Simulation summary

Q: What does HSE06 give for a C–H defect pair (C_{Si}–Hᵢ) in 3C-silicon carbide (F-43m, #216) (in its lowest form at each charge) (remark: not checked against measurements)?
A: The relaxation volume (charge 0) is -3.2 Å³, the slope of the formation energy with tensile biaxial strain in the (001) plane (charge 0) is 61 meV/%, the slope of the formation energy with tensile strain under uniaxial stress along [110] (charge 0, minimum over orientations) is -53 meV/% and the slope of the formation energy with tensile strain under uniaxial stress along [110] (charge 0, maximum over orientations) is 117 meV/%.